Co [#225], silicon as a solute on the (111) face, Si adatom in a terrace hcp hollow of the unreconstructed stepped (332) surface, 11.3 Å terraces separated by close-packed B steps with triangular microfacets, one adatom per 7.3 Å of step by r2SCAN+rVV10 on rescaled PBEsol geometries -> local magnetic moment on Si 0.2 Bohr magnetons